{"formula": "aluminum nitride (AlN)", "case": "Li-for-Al substitution paired with a S-for-N substitution (LiAl–SN), q = +2, S = 3/2, approximately C_3v symmetry", "xc": "HSE", "remark": "the ground state is unsure", "total spin population on the Al atoms [electrons]": 0.04, "total spin population on the Li atoms [electrons]": 0.10, "total spin population on the N atoms [electrons]": 2.69, "total spin population on the S atoms [electrons]": 0.17}
{"formula": "alpha-Al2O3", "sg": "R-3c", "case": "C on O's site next to Ca on Al's site, charge 0, spin 1/2, about C1 symmetry", "xc": "HSE", "remark": "this charge is never the stable one", "total spin population on the Al atoms [electrons]": 0.10, "total spin population on the C atoms [electrons]": 0.64, "total spin population on the Ca atoms [electrons]": 0.01, "total spin population on the O atoms [electrons]": 0.25}
{"formula": "alpha-quartz SiO₂", "sg": "P3₂21", "case": "Al-for-Si substitution paired with an interstitial Na atom (Al_Si–Naᵢ), +1 charge state, S = 1/2, symmetry close to C1", "xc": "HSE", "remark": "HSE06, which gave the structure, may spread the hole too far", "total spin population on the Al atoms [electrons]": -0.01, "total spin population on the Na atoms [electrons]": 0.00, "total spin population on the O atoms [electrons]": 1.02, "total spin population on the Si atoms [electrons]": -0.01}
{"formula": "4H-SiC", "sg": "P6₃mc", "case": "Al-for-Si substitution paired with a F-for-C substitution (AlSi–FC), polytype: 4H, defect charge: +1, total spin: 1/2, Si site: hexagonal, C site: quasi-cubic, approx. defect point group: Cs", "xc": "PBEsol on HSE06 geometries", "remark": "this charge is never the stable one", "total spin population on the Al atoms [electrons]": 0.03, "total spin population on the C atoms [electrons]": 0.24, "total spin population on the F atoms [electrons]": 0.11, "total spin population on the Si atoms [electrons]": 0.62}
{"formula": "HfZrO4", "sg": "Pc", "case": "Al on Zr's site next to W on Hf's site, polar orthorhombic phase, Hf and Zr in alternate (001) planes, charge -3, spin 1, about C1 symmetry", "xc": "r²SCAN on HSE06 geometries", "total spin population on the Al atoms [electrons]": 0.01, "total spin population on the Hf atoms [electrons]": 0.05, "total spin population on the O atoms [electrons]": 0.43, "total spin population on the W atoms [electrons]": 1.52, "total spin population on the Zr atoms [electrons]": -0.02}
{"formula": "gallium nitride (GaN)", "case": "Al-for-Ga substitution paired with a Be-for-Ga substitution (AlGa–BeGa), charge state 0, total spin 1/2, point group approx. Cs", "xc": "DD-PBE0 on HSE06 geometries", "total spin population on the Al atoms [electrons]": 0.00, "total spin population on the Be atoms [electrons]": 0.01, "total spin population on the Ga atoms [electrons]": -0.01, "total spin population on the N atoms [electrons]": 1.00}
{"formula": "hexagonal La₂O₃", "case": "Al-for-La substitution paired with the O self-interstitial (Al_La–Oᵢ), +1 charge state, S = 1/2, symmetry close to C1", "xc": "PBEsol on HSE06 geometries", "total spin population on the Al atoms [electrons]": 0.00, "total spin population on the La atoms [electrons]": 0.01, "total spin population on the O atoms [electrons]": 1.00}